First-principles data

## CCHCHCC/ScSi(010) (Sc/Si-terminated, axis convention c < a < b)
optB88-vdW//rev-vdW-DF2 results
remark: the same calculation in rev-vdW-DF2 missed its lab check
formation energy ΔE_f with respect to gaseous CH4 and H2: 6.62 eV

## diamond cubic Si [Fd-3m], interstitial B, charge +1, no free-carrier scattering, 1e20 defects/cm³
r2SCAN + T-matrix and Boltzmann transport results
remark: this method missed its lab check on dopants that give free carriers
phononic thermal conductivity k_ph at 200 K: 192 W/m·K
phononic thermal conductivity k_ph at 400 K: 83.6 W/m·K
phononic thermal conductivity k_ph at 600 K: 54.7 W/m·K

## C [Fd-3m], Ti on C's site, neutral, 1e20 defects/cm³, 300 K, relaxation-time approximation
r2SCAN + T-matrix and Boltzmann transport results
remark: this method missed its lab check
frequency up to which the spectral thermal conductivity integrates to 50% of κ_lat: 4.8 THz
phonon mean free path at 50% cumulative thermal conductivity: 1800 nm

## the gas-phase dissociative electron attachment e⁻ + BMe2Et → BMeEt⁻ + CH3
PBE0-D3(BJ)//ωB97X-D3(BJ) results
remark: not checked against measurements
reaction threshold energy from thermochemistry at 0 K: 4.28 eV

## the gas-phase dissociation Ru(CO)3(tBu-dad)⁻ → Ru(CO)3 + tBu-dad⁻, tBu-dad: 1,4-di-tert-butyl-1,4-diazabutadiene
ωB97M-V//ωB97X-D3(BJ) results
remark: not checked against measurements
fragmentation energy at 0 K: 3.51 eV

## CH3CN* + O* -> CH2CN* + OH* on Mo (110)
rev-vdW-DF2 results
breaking C-H bond distance at the TS: 1.55 Å
H-O bond length in the transition state (forming bond): 1.14 Å
magnitude of the TS imaginary frequency with the slab atoms held fixed: 954 cm⁻¹
net QTAIM charge on the adsorbate in the transition state: -2.09 e
ZPE correction to E_a,fwd: -0.16 eV

## gaseous InH2(NMe3), name: dihydrido(trimethylamine)indium
ωB97M-V//ωB97X-D3(BJ) results
indium 5p content of the orbital vacated by vertical electron removal: 55 %
indium 5s content of the orbital vacated by vertical electron removal: 21 %
hydrogen 1s content of the orbital vacated by vertical electron removal: 15 %
proportion of the orbital losing an electron on vertical ionization that is not described by the free atoms' occupied shells: 7 %
rms radius of the hole orbital for vertical ionization: 1.9 Å

## amorphous multicomponent oxide with In, Ga and Zn cations in a mole ratio of 3:1:2, In atom (bonded to 5 O; 3.40 Å from the defect) at an O vacancy holding one H (charge +1; as H on metal; the missing O was bonded to 2 In, 1 Ga and 1 Zn; nearest metals Zn at 1.8 Å, In at 2.0 Å, In at 2.1 Å, Ga at 2.8 Å and Ga at 3.5 Å)
r²SCAN results
remark: not checked against measurements; a learned potential made the glass; without the cell's charged background, about 0.2 eV higher per unit of positive charge; with the core hole its sign may differ
In 1s binding energy shift without final-state effects, relative to the In average in the defect-free film: 0.25 eV
initial-state In 1s core-level binding energy shift relative to the same atom in the defect-free structure: 0.01 eV